First-principles data

DFT (LDA) run on Fe2SSe in P4mm, sheet, 3 layers (remark: doubtful) finished: vacuum work function = 5.06 eV
PET-MAD-S 1.6+D3(BJ) (machine-learned potential) run on ordered Sc₀.₅Al₀.₅N in P4/mmm finished: average volume per atom = 9.8 Å3/atom
MEAM (force field) run on (110)-oriented L10 FePt surface in P4/mmm, 9.5 Å film finished: specific surface energy = 2.76 J m⁻²
DFT-r2SCAN run on MoP in P3m1, Bᵢ (q = 0), 36-atom cell finished: DOS within ~0.4 eV of E_F = 0.328 states/eV per atom